Calculated properties

The etch step (*NH)(*O)SiF2 + HF(g) + H2O(g) → (*NH)SiF3 + *OH + H2O(g) (HF breaking the Si-O back bond, with H2O as the proton's relay; once the site has reacted with 1 HF) on amorphous Si2N2O with 1.7 NH2, 3.4 OH and 3.4 NH per nm² (at the Si that starts bonded to F at 1.58, F at 1.60, O at 1.62 and N at 1.68 Å, whose 1.62 Å bond breaks, 1.18 nm² cell) was studied in r2SCAN+rVV10 (remark: one patch of a glass that a learned potential made; one site of one small amorphous model; the saddle covers only a later part of the step; the surface is metastable, as it has a lower form; so low a frequency is only rough), where its lower-bound value of the transition structure's imaginary frequency equals 74 1/cm.

A surface N atom (bonded to 2 H and Si, and to Fe of the adsorbate; donating an H bond to N; level with the adsorbate-free surface's top heavy atom) beside the adsorbed product of the step Fe(CO)5 → Fe(CO)4* + CO on β-Si3N4(0001) with 6.0 NH2 and 6.0 NH per nm² (coverage 0.67 per nm²) was studied in r2SCAN ΔSCF on r2SCAN+rVV10 geometries (remark: its lab check passed, but had no case like this; the product may have lower forms; less sure, as electrons probably drifted into a level that the hole pulls down), where its N 1s core ionization energy (relative to the vacuum level of the surface with no adsorbate, calibrated using one experimental peak) equals 402.60 eV, its EB(N 1s) − EB(substrate N 1s) equals 2.18 eV and its final-state (screening) contribution to the N 1s binding energy shift from the substrate line equals 0.37 eV.

An O atom (bonded to 2 In and 2 Zn; 2.92 Å from the defect) at an O vacancy holding one H (charge +1; as H on metal; the missing O was bonded to 4 Zn; nearest metals Zn at 1.9 Å, Zn at 2.0 Å, Zn at 2.0 Å, Zn at 3.0 Å and Zn at 3.5 Å) in amorphous In-Zn-O with In:Zn = 1:3 was studied in r²SCAN (remark: such values missed their lab check; a learned potential made the glass; the sign means little, as η is near 1), where its ¹⁷O quadrupole coupling constant (C_Q) equals 2.27 MHz and its EFG tensor asymmetry equals 0.94.

An Au–N defect pair (AuSi–NSi) in diamond cubic Si in Fd-3m (total spin moment of 1 μB in the +1 charge state and 2 μB in the 0 charge state) was studied in HSE06 + one-dimensional multiphonon theory (remark: the spin is unsure; from an extrapolated curve; such values missed their lab check badly, and real capture can be far faster), where its direct nonradiative multiphonon hole capture cross section at T = 300 K, initial charge state 0 equals 1.2e-14 cm², its direct nonradiative multiphonon hole capture cross section at T = 150 K, initial charge state 0 equals 1.4e-14 cm², its direct nonradiative multiphonon hole capture cross section at T = 450 K, initial charge state 0 equals 1.1e-14 cm², its Cp (300 K, direct multiphonon capture, defect charge q = 0 before capture) equals 1.9e-07 cm³/s and its activation energy of the hole capture cross section near 300 K for charge state 0 equals -0.01 eV.

a free-standing (111) slab of polar orthorhombic (Pca21) Hf0.5Zr0.5O2 with 6 cation layers (polar axis c, Hf and Zr in alternate planes, with 1 × (OH⁻ added on the positive face and H⁺ added on the negative face), doped with 1 Ti for Hf per 45 Å² cell, dopants in the middle layers) was studied in LDA on r2SCAN+rVV10 geometries (remark: not checked against measurements; sensitive to the arrangement of H; its sign can depend on which middle layer the dopants took), where its change in vacuum-level offset upon doping (positive-polarization face minus negative-polarization face) equals -0.06 eV.

Within DD-PBE0 + transition-state theory with r2SCAN prefactors, the molecular N2 interstitial defect in a-InGaZnO4 cooled at a rate of 3 K ps⁻¹ (mean over sites beside voids) (remark: a learned potential made the glass; not checked against measurements; a lower hop is often missed; one hop doesn't show how mobile it is) is found to have a log₁₀(k/s⁻¹) of the lowest-barrier N2 migration hop at 100 °C, q = 0 of -10.3, a log₁₀(k/s⁻¹) of the lowest-barrier N2 migration hop at 250 °C, q = 0 of -3.6 and a log₁₀(k/s⁻¹) of the lowest-barrier N2 migration hop at 400 °C, q = 0 of 0.0.

Within rev-vdW-DF2, an ordered monolayer of the thiol C6H5F9S (R-SH → RS* + H*, R = 1H,1H,2H,2H-perfluorohexyl, H* on a surface anion) on bare (101) surface of anatase TiO2 (remark: this kind of calculation missed its lab check; at one density or more, protons moved, so the layer isn't quite the equation's product) is found to have an optimal packing density among 2.07, 2.58 and 3.45 (lowest energy per molecule) of 2.58 molecules/nm².

Within rev-vdW-DF2, N2 adsorbed on Ru(10-15) with a precoverage of 8.9 NH nm⁻² (A = 1.35 nm²) (remark: this method missed its lab check on clean surfaces) is found to have an adsorbate binding energy (negative = attractive) of -0.19 eV and an E_ads − E_ads(clean surface), positive if weaker of 0.86 eV.

A C atom (in C2F3O2; bonded to 3 F and C) of the adsorbed product of the step OH* + CF3COOH → O2CCF3* + H2O on hydroxylated cubic bixbyite Y2O3(111) (3.1 bridging OH/nm²) (coverage = 0.52/nm2) was studied in PBEsol ΔSCF on r2SCAN+rVV10 geometries (remark: its lab check passed, but had no case like this; the product may have lower forms; less sure, as electrons probably drifted into a level that the hole pulls down), where its C 1s core ionization energy (relative to the vacuum level of the surface with no adsorbate, calibrated using one experimental peak) equals 296.85 eV.

Within r2SCAN+rVV10, an Al atom (in C2H6AlO; bonded to O and C, and to 2 O of the surface) of the adsorbed product of the step O-AlMe2* + N2O → O-AlMe(OMe)* + N2 (earlier: AlMe3 monomer binds at O-H and loses Me as CH4) on α-cristobalite SiO2(101) with 4.9 single silanols per nm² (coverage 0.61 per nm²) (remark: the product may have lower forms) is found to have a bonded Al–O distance of 1.74 angstrom, a bonded Al–C distance of 1.94 angstrom, a minimum Al–O bond distance to the substrate of 1.73 angstrom, a max. Al-O bond length (adsorbate-substrate) of 1.98 angstrom and a height h above the top non-H atom of the adsorbate-free slab of 0.9 angstrom.

the reaction Ti(CH3CH(CH3)O)4* → Ti(CH3CH(CH3)O)3(CH3C(CH3)O)* + H* on Si-terminated C54-TiSi2(111) precovered with 4.4 I per nm² (A = 1.82 nm²) was studied in rev-vdW-DF2 (remark: this method missed its lab check on clean surfaces' barriers; it binds differently on the clean surface), where its ΔΔE_TS (covered − clean, each vs. gas phase) equals 1.26 eV.

Ga substituting for P at the P core of a 90° Shockley partial in cubic indium phosphide InP in F-43m (Burgers vector 1/6⟨112⟩, line along ⟨110⟩, glide plane (111), core structure: glide set, with the double-period reconstruction, one defect per 16.7 Å of line) was studied in r²SCAN, where its nearest-neighbor distance of Ga at the dislocation core, charge state 0 equals 2.33 angstrom, its Löwdin charge on Ga at the dislocation core in charge state 0 equals -0.08 e, its distance of the lowest-energy site from the dislocation core centre, charge state 0 equals 1.1 angstrom and its excess Voronoi cell volume in the defect-free core at its preferred segregation site (charge state 0) equals -5.8 %.

Within PBE0-D3(BJ)/SMD//B3LYP-D4, the reaction of Si(NH2)(OH)2-N(SiH3)2 (Si3N4 cluster model) with two HF in water to break the Si–N bond (extra explicit H2O: 3, etchant: 1 mol/L, preassociated, mechanism: associative) (remark: this method missed its lab check; probably overstates the barrier, as another protonated group would leave first; ωB97M-V's Si-N barriers are far below those from measured etch rates) is found to have a Gibbs free energy barrier at 25 °C (largest rise from the reactants or any preceding minimum) of 36.0 kJ mol⁻¹ and a decadic logarithm of the Eyring–Polanyi rate per bond in s⁻¹ at 25 °C with the pre-formed etchant complex at 1 mol dm⁻³ of 6.5.

Within HISS, C on O's site in HfO2 in Pca21 (on the O site with 4 Hf neighbours at a mean 2.18 Å, net spin 0 μB at charge +4 and 1 μB at charge +3, in a metastable form at charge +4) (remark: it has rearranged away from the named sites) is found to have a mass-weighted lattice relaxation ΔQ between the +4 and +3 charge states of 3.62 amu^½ Å and a maximum displacement of any atom between the q = +4 and q = +3 geometries of 0.22 angstrom.

A substitutional Rh impurity at the Be site (RhBe) in wurtzite BeO was studied in r2SCAN with HSE06 band edges (remark: such peaks were too low in GaN), where its PL peak position for radiative hole capture by the -1 charge state equals 4.45 eV.

Within HSE06 on r2SCAN geometries, an O atom (bonded to 1 In and 2 Ga; 3.01 Å from the defect) at an O vacancy (charge 0; the missing O was bonded to 3 Ga; nearest metals Ga at 1.5 Å, Ga at 1.6 Å, Ga at 2.4 Å, In at 3.4 Å and Ga at 3.4 Å) in amorphous In-Ga-O with In:Ga = 1:1 (remark: such values missed their lab check; a learned potential made the glass) is found to have a ¹⁷O quadrupole coupling constant (C_Q) of 5.72 MHz.